r2SCAN meta-GGA gives Sn in dilute solid solution in CrSi (P4/nmm) an enthalpy of solution of Sn substituting for Si of 2.59 eV, an E<sub>sol</sub>(Sn_Si) at the solubility limit of 2.59 eV and a ΔV per Sn-for-Si substitution of 10.0 Å³.